Computed values

[RPBE on r2SCAN geometries] Y at an Ta site in a-TaC, average over sites (remark: not checked against measurements; a learned potential made the glass; some hops end in hardly any well; some hops differ from the host atom's; sites were chosen for an easy hop of the host's atom): activation energy of the vacancy hop relative to that of Ta itself (difference in barriers minus vacancy binding) = -1.58 eV